Calculated properties

When CdSnS2 (C2, #5) is calculated with r²SCAN (remark: doubtful: it relaxed to a cell whose proportions differ from the given one's by over 8%), the hole mass (harmonic mean over directions) is 0.560 m_e. When CaSrO2 (I4_1/amd, #141) is calculated with HSEsol, the computed smallest direct gap is 4.919 eV. When BeCd3SeTe3 (Cm) is calculated with PET-OMAD-S (machine-learned potential), the lowest optical phonon at the zone centre (negative if imaginary) is 26.02 cm⁻¹. When Rh2Y2Sb (Immm, #71) is calculated with HSE06, the computed band gap is 0.00 eV. When TiHf3P4 (P3m1, #156) (under 2.5 GPa) is calculated with HSE06, the volume is 17.0 Å³/atom. We ran r²SCAN on MoTlLiF6 (P312, #149) and found that its density is 4.712 g/cm³, its mean distance to the nearest neighbour is 2.062 Å, its lattice constant a is 5.321 Å, its lattice constant c is 6.053 Å and its mean distance from the Mo site to its 6 nearest neighbours is 1.964 Å. We ran RS-DDH on calcium orthostannate (Pnma, #62) and found that its computed band gap is 5.31 eV. Experimentally, Ca2SnO4 (Pbam) has a band gap of 5.05 eV. We ran HSE06+D3(BJ) on SbNTe (P21/c) and found that its computed band gap is 1.10 eV. When CdRbP (P6_3/mmc, #194) is calculated with PBEsol+D3(BJ), the volume is 27.7 Å³/atom. When Na2Mg2SbAs (P4/nmm) (2 + 2 superlattice) is calculated with PET-OMat-S (machine-learned potential), the volume is 25.7 Å³/atom. We ran r²SCAN on D022 vanadium trialuminide (+1.6% [100] uniaxial strain, lateral dimensions fixed) and found that its mean distance to the nearest neighbour is 2.669 Å, its shortest distance from Al to its first shell of neighbours is 2.669 Å and its longest distance from Al to its first shell of neighbours is 2.809 Å. When GaBa2 (I4/mmm, #139) is calculated with r²SCAN, the density of states within about 0.2 eV of the Fermi level is 0.706 states/eV per atom and the mean Fermi velocity is 5.091 10⁵ m/s.